Calculated properties

Si_O in monoclinic ZrO2 (on the 4e site with 3 Zr + 1 O neighbours at a mean 2.21 Å, in the growth that favours it most, with chemical potentials relative to the elements of -0.02 eV for Si and -4.64 eV for O) was studied in r²SCAN with HSE06 band edges (remark: not checked against measurements), where its formation energy at the VBM for charge state +3 equals -6.26 eV, its formation energy at the VBM for charge state +2 equals -3.38 eV, its formation energy at the VBM for charge state +1 equals 0.93 eV, its formation energy at the VBM for charge state 0 equals 4.97 eV, its formation energy at the VBM for charge state -1 equals 9.68 eV and its formation energy at the VBM for charge state -2 equals 13.99 eV.